Within PBEsol, TaNbW2 (P2/m, no. 10) (uniaxial strain ε = -3% along [100]) is found to have a maximum first-shell bond length around tantalum of 2.795 Å and a mean lateral strain ε_lat of 1.080 %.
Within PBEsol, Bi2TaNbO8 (Pm, no. 6) (uniaxial strain ε = +1.5% along [100]) is found to have a maximum first-shell bond length around tantalum of 2.102 Å and a mean lateral strain ε_lat of -0.147 %.
Ta2O5 (Cmmm, no. 65) (biaxial ε_∥ = +1%, (001) plane) was studied in PBEsol, where its maximum first-shell bond length around tantalum equals 2.217 Å and its strain component in the direction normal to (001) equals -0.108 %.
TaNb3Si3Ge (Pm, no. 6) (uniaxial strain ε = +1.2% along [001]) was studied in r2SCAN, where its maximum first-shell bond length around tantalum equals 2.795 Å and its mean lateral strain ε_lat equals -0.515 %.